Computed values

With r2SCAN, we obtain for ordered In<sub>0.6</sub>Al<sub>0.4</sub>P<sub>0.2</sub>Sb<sub>0.8</sub> (C2) a m<sub>h</sub>* (harmonic average over directions) of 0.129 mₑ. With HSE06, we obtain for SrHOBr (P6<sub>3</sub>mc) a theoretical direct gap E<sub>g</sub>,dir of 5.777 eV and a m<sub>h</sub>* (harmonic average over directions) of 1.338 mₑ. With PBEsol, we obtain for Mn<sub>2</sub>HgC (R-3m) (parallel spin alignment) a mean density of states in a window of roughly ±0.4 eV centred on E<sub>F</sub> of 0.533 states/eV per atom, a spin polarization near E<sub>F</sub> of -14.32 % and a largest atomic spin magnetic moment of 2.226 μB. With HSE06+D3, we obtain for SnF<sub>4</sub> (C2/c) a theoretical direct gap E<sub>g</sub>,dir of 5.465 eV.